First-principles data

## dissociation of adsorbed CH3CH2I into adsorbed CH2CH2I and H on CO-precovered Ir(111) (7.8 CO per nm²), cell cross-section 1.03 nm^2
harmonic transition-state theory on RPBE//rev-vdW-DF2 results
remark: the layer rearranges into a higher form than its reference, and a lower one may exist; the barrier may be too high, as the path starts above the reactants' lowest state
base-10 logarithm of the per-site reverse rate constant in s⁻¹ at 300 °C and unit coverages: 4.5

## elementary step SiH2F2* + * → SiHF2* + H* on Rh(211)
harmonic transition-state theory on optB88-vdW//rev-vdW-DF2 results
remark: the same calculation in rev-vdW-DF2 missed its lab check on barriers; it probably has a faster way to split; no saddle, as the path falls straight to the products; a reactant or product has no intact minimum; further bonds break past the saddle
base-10 logarithm of the per-site reverse rate constant in s⁻¹ at 300 °C and unit coverages: 13.1